Simulation summary

## an O vacancy with 2 N in place of 2 O beside it near the interface of amorphous Al2O3 on amorphous In3GaZn2O8, 0.4 Å into the amorphous In3GaZn2O8 from interface 1
r2SCAN results
remark: one site in one model; a metastable level in HSE06; the glass itself may hold the carrier; includes a wider rearrangement of the stack; a broken-symmetry spin state; the same calculation in HSE06 missed its lab check
transition level above valence band of amorphous In3GaZn2O8 (+3/+2): 0.40 eV
transition level above valence band of amorphous In3GaZn2O8 (+2/+1): 0.49 eV

## extra H atom at an interstitial site near the amorphous HfO<sub>2</sub>/amorphous In<sub>3</sub>GaZn<sub>2</sub>O<sub>8</sub> interface, 7.0 Å from interface 2 in a-In<sub>3</sub>GaZn<sub>2</sub>O<sub>8</sub>, bonded to 1 O for q = +1 and to 2 In for q = -1
r2SCAN results
remark: one site in one model; one charge is only metastable; its depth differs with its charge; the same calculation in HSE06 missed its lab check
transition level above valence band of amorphous In3GaZn2O8 (+1/-1): 2.22 eV